Formula & Symmetry & Functional & Result \\
\hline
WSO6 & P4mm & SevenNet-0 (machine-learned potential) & lowest optical phonon at the zone centre (negative if imaginary) -217.6 cm⁻¹ \\
GaAl6NAs6 & Cm & r2SCAN & formation energy -0.62 eV/atom \\